Calculated properties

HSE06 hybrid DFT gives Ta_Zr–Sc_Zr in monoclinic ZrO2 (charge -1, spin 1/2, about C1 symmetry, nucleus: Zr with 7 O at 2.06 to 2.26 Å, 3.47 Å from the atom with the most spin) (remark: hardly checked against measurements for such a metal; the isotropic part is numerically unsure by about 3 MHz; the isotropic part lacks core polarization) an A(⁹¹Zr) principal value (smallest in magnitude) of -4.87 MHz, a ⁹¹Zr principal hyperfine coupling constant of intermediate magnitude of -5.15 MHz and a largest-magnitude principal value of the ⁹¹Zr hyperfine tensor of -6.54 MHz.